Relaxed structures from a DFT study of the aqueous oxidation of the Si-Si bond of SiH2(SiH3)-SiH3 (a cluster model of silicon) by H2O2 with HCl; 3 further explicit waters, its parts already together, one-step oxidation

They can include metastable forms and fragments. Learned potentials proposed many of the starting structures.

The products' complex (1 Cl, 17 H, 5 O and 3 Si atoms, singlet), relaxed in B3LYP-D4 in a continuum of water:
26
pbc="F F F"
Si -0.477 -2.529 -2.459
Si -1.152 -0.386 -1.746
Si 1.744 0.799 -1.522
O 0.097 0.663 -1.398
O -0.558 1.303 2.629
Cl 0.884 -1.972 0.747
O 1.82 0.346 2.573
O -1.62 -1.003 2.281
O -0.909 2.591 0.428
H -0.998 -3.578 -1.548
H 0.994 -2.66 -2.59
H -1.069 -2.775 -3.807
H -1.943 0.262 -2.829
H -2.024 -0.462 -0.551
H 2.342 -0.458 -2.016
H 2.031 1.89 -2.486
H 2.299 1.169 -0.203
H -0.695 1.851 1.773
H -1.076 0.421 2.505
H 1.637 -0.416 1.962
H 0.429 1.01 2.638
H 2.449 0.908 2.094
H -2.38 -0.987 1.677
H -0.881 -1.407 1.753
H -0.399 3.415 0.366
H -0.547 2.006 -0.271
